DFT results

CsLi2Au3Br6 (C2/m) / r2SCAN meta-GGA / theoretical minimum direct band gap 3.009 eV